Calculated properties

Calculations on Sn2PaTl2S6 [C2/m, monoclinic] with r2SCAN+rVV10 yield a CIE L* of 59, a CIELAB a* of 7, a CIELAB b* (+ yellow, − blue) of -10 and a C* of 12.
Calculations on AlZr2Sc [I4/mmm, tetragonal] with r²SCAN yield a CIE L* of 81, a CIELAB a* of 3, a CIELAB b* (+ yellow, − blue) of 1 and a C* of 3.
With r2SCAN+rVV10, we obtain for GaSrSb [Pnma, orthorhombic] a CIE L* of 74, a CIELAB a* of -3, a CIELAB b* (+ yellow, − blue) of -2 and a C* of 3.
Calculations on Pd3SrB [Pm-3m, cubic] with r²SCAN yield a CIE L* of 81, a CIELAB a* of -10, a CIELAB b* (+ yellow, − blue) of 11 and a C* of 15.
With r²SCAN, we obtain for Ga2Zn4Sr3 [C2/m, monoclinic] a CIE L* of 82, a CIELAB a* of -2, a CIELAB b* (+ yellow, − blue) of 27 and a C* of 27.
With r²SCAN, we obtain for Ni4SrBaGe2 [P-6m2, hexagonal] a CIE L* of 73, a CIELAB a* of -1, a CIELAB b* (+ yellow, − blue) of -2 and a C* of 2.
Calculations on SnZn7La2 [P-4m2, tetragonal] with r²SCAN yield a CIE L* of 80, a CIELAB a* of 0.00, a CIELAB b* (+ yellow, − blue) of 1 and a C* of 2.
With r²SCAN, we obtain for SnNi2U [Fm-3m, cubic] a CIE L* of 76, a CIELAB a* of -3, a CIELAB b* (+ yellow, − blue) of 8 and a C* of 9.
Calculations on Ti2Ir5Ge [Pbam] with r²SCAN yield a CIE L* of 81, a CIELAB a* of 0.00, a CIELAB b* (+ yellow, − blue) of -3 and a C* of 3.
Calculations on Au2CuLa [C2/c, monoclinic] with r²SCAN yield a CIE L* of 75, a CIELAB a* of 2, a CIELAB b* (+ yellow, − blue) of 5 and a C* of 5.
With r²SCAN, we obtain for Au2Sn [I4/mmm] a CIE L* of 87, a CIELAB a* of 0.00, a CIELAB b* (+ yellow, − blue) of 3 and a C* of 3.
With r²SCAN, we obtain for Sc3Pt4 [R-3] a CIE L* of 77, a CIELAB a* of 1, a CIELAB b* (+ yellow, − blue) of 7 and a C* of 7.
Calculations on SrInGa2 [Pnma] with r²SCAN yield a CIE L* of 81, a CIELAB a* of -1, a CIELAB b* (+ yellow, − blue) of 0.00 and a C* of 1.
With r2SCAN+rVV10, we obtain for HgGeSb2 [I-42d, tetragonal] a CIE L* of 72, a CIELAB a* of -1, a CIELAB b* (+ yellow, − blue) of -4 and a C* of 4.
Calculations on AuCuTa2 [Pmm2, orthorhombic] with r²SCAN yield a CIE L* of 77, a CIELAB a* of -2, a CIELAB b* (+ yellow, − blue) of 0.00 and a C* of 2.
Calculations on Hf2Pd3Hg [P4mm] with r²SCAN yield a CIE L* of 71, a CIELAB a* of -1, a CIELAB b* (+ yellow, − blue) of -3 and a C* of 3.
Calculations on Ir6MgP4 [P-6m2, hexagonal] with r²SCAN yield a CIE L* of 74, a CIELAB a* of -5, a CIELAB b* (+ yellow, − blue) of 1 and a C* of 5.
Calculations on Cu3RhBa2Sb4 [P-4m2, tetragonal] with r²SCAN yield a CIE L* of 70, a CIELAB a* of 4, a CIELAB b* (+ yellow, − blue) of -1 and a C* of 4.
With r²SCAN, we obtain for ScFe2 [Fd-3m] a CIE L* of 81, a CIELAB a* of 3, a CIELAB b* (+ yellow, − blue) of 6 and a C* of 6.
Calculations on Zr5Ge3P [P63/mcm, hexagonal] with r²SCAN yield a CIE L* of 77, a CIELAB a* of -1, a CIELAB b* (+ yellow, − blue) of 5 and a C* of 6.
Calculations on GaRh2LaSb [P4/nmm, tetragonal] with r²SCAN yield a CIE L* of 75, a CIELAB a* of -2, a CIELAB b* (+ yellow, − blue) of 2 and a C* of 3.
Calculations on Al2Fe6B [Fm-3m, cubic] with r²SCAN yield a CIE L* of 77, a CIELAB a* of 4, a CIELAB b* (+ yellow, − blue) of 2 and a C* of 4.
With r²SCAN, we obtain for PdRh2Cr [P4/mmm, tetragonal] a CIE L* of 87, a CIELAB a* of 1, a CIELAB b* (+ yellow, − blue) of 3 and a C* of 3.
With r²SCAN, we obtain for Sc4PdPtCu2 [R-3m] a CIE L* of 68, a CIELAB a* of 9, a CIELAB b* (+ yellow, − blue) of 21 and a C* of 23.
Calculations on AlZnAg2 [Pmm2, orthorhombic] with r²SCAN yield a CIE L* of 90, a CIELAB a* of -1, a CIELAB b* (+ yellow, − blue) of 3 and a C* of 4.
Calculations on La5PdGa4 [P4/mmm] with r²SCAN yield a CIE L* of 82, a CIELAB a* of -1, a CIELAB b* (+ yellow, − blue) of -1 and a C* of 2.
Calculations on Pt6RhMg5 [Immm, orthorhombic] with r²SCAN yield a CIE L* of 83, a CIELAB a* of 0.00, a CIELAB b* (+ yellow, − blue) of 2 and a C* of 2.
With r²SCAN, we obtain for Ag10Pd2Ba [Fmmm, orthorhombic] a CIE L* of 83, a CIELAB a* of 2, a CIELAB b* (+ yellow, − blue) of 10 and a C* of 10.
With r²SCAN, we obtain for Sn7ZnBa2 [P-4m2, tetragonal] a CIE L* of 83, a CIELAB a* of 2, a CIELAB b* (+ yellow, − blue) of -1 and a C* of 3.
Calculations on SrRh6Ge4 [P-6m2] with r²SCAN yield a CIE L* of 78, a CIELAB a* of 2, a CIELAB b* (+ yellow, − blue) of 4 and a C* of 4.
Calculations on Pt3Mg2Si2 [R3m, rhombohedral] with r²SCAN yield a CIE L* of 78, a CIELAB a* of -1, a CIELAB b* (+ yellow, − blue) of 17 and a C* of 17.
With r²SCAN, we obtain for Zr3Ni5 [Cmcm] a CIE L* of 82, a CIELAB a* of -1, a CIELAB b* (+ yellow, − blue) of 4 and a C* of 4.